Computed values

According to transition-state theory on r2SCAN+rVV10 (no better than guessing on published processes), the initial uptake of bis(ethylcyclopentadienyl)ruthenium after the inhibitor (dimethylamino)trimethylsilane (100 Pa; a layer with a one-molecule gap in each cell wherever it stays) on clean Ru(0001) vs. amorphous HfO₂ with 6.7 OH/nm² (precursor at 10 Pa) (remark: this method missed its lab check on sticking probabilities; first steps on ideal surfaces, not a film's selectivity; one patch of a glass that a learned potential made; this approach missed its lab check on selectivity; uptake on HfO2 is rough; uptake on Ru(0001) may be too high) has a log10 of the uptake rate on Ru(0001) over that on HfO2 (150 °C) of 22.6 and a log10 of the uptake rate on Ru(0001) over that on HfO2 (250 °C) of 19.4.